1. ordered Hf0.875Ti0.125O2 (P-1), at 600 K: r2SCAN meta-GGA median MFP of heat-carrying phonons 18 nm, κ-weighted median phonon speed 2.9 km s⁻¹, thermal-conductivity-weighted median phonon lifetime 4.9 ps
2. GaTeF (Pnnm), at 300 K: r²SCAN+rVV10 median MFP of heat-carrying phonons 18 nm, κ-weighted median phonon speed 1.6 km s⁻¹, thermal-conductivity-weighted median phonon lifetime 10 ps
3. ilmenite-type MnSnO3 (R-3), at 300 K: r²SCAN+U median MFP of heat-carrying phonons 58 nm, κ-weighted median phonon speed 3.1 km s⁻¹, thermal-conductivity-weighted median phonon lifetime 16 ps
4. half-Heusler TiCoSb (F-43m), at 600 K: r2SCAN meta-GGA median MFP of heat-carrying phonons 40 nm, κ-weighted median phonon speed 3.1 km s⁻¹, thermal-conductivity-weighted median phonon lifetime 11 ps
5. MgNbOsAl (F-43m), at 300 K: r2SCAN meta-GGA median MFP of heat-carrying phonons 45 nm, κ-weighted median phonon speed 2.8 km s⁻¹, thermal-conductivity-weighted median phonon lifetime 14 ps
6. FeV2Se4 (Cm), at 600 K: r2SCAN meta-GGA median MFP of heat-carrying phonons 11 nm, κ-weighted median phonon speed 2.4 km s⁻¹, thermal-conductivity-weighted median phonon lifetime 3.9 ps
7. CsSm2Ag3Te5 (Cmcm), at 300 K: r²SCAN+rVV10 median MFP of heat-carrying phonons 32 nm, κ-weighted median phonon speed 1.4 km s⁻¹, thermal-conductivity-weighted median phonon lifetime 16 ps
8. beryllium aluminum oxide (Pnma), at 600 K: r2SCAN meta-GGA median MFP of heat-carrying phonons 17 nm, κ-weighted median phonon speed 6.3 km s⁻¹, thermal-conductivity-weighted median phonon lifetime 2.4 ps